Simulation summary

PBEsol+SOC gives Mn5FeCo4 (P4/mmm) a total magnetic moment per atom of 1.92 μ_B/atom.
HSE predicts that Ir3Co (R-3m) has a total magnetic moment per atom of 0.51 μ_B/atom.
DFT-LDA gives the (111) surface of TbTl3 (Pm-3m) (5.4 Å film) (remark: not the ground state) a total magnetic moment per atom of 1.41 μ_B/atom.
HSE predicts that a (110)-oriented surface of CoCu2Al2 (I4mm) (thickness t = 8.4 Å) has a total magnetic moment per atom of 0.32 μ_B/atom.